DFT results

PBE0-D3(BJ)//ωB97X-D3(BJ) gives the gas-phase DI channel e⁻ + SeCl(SH) → 2e⁻ + Se(SH)⁺ + Cl (remark: not checked against measurements; a ground state's spin is unsure) a thermochemical threshold energy at 0 K of 11.48 eV.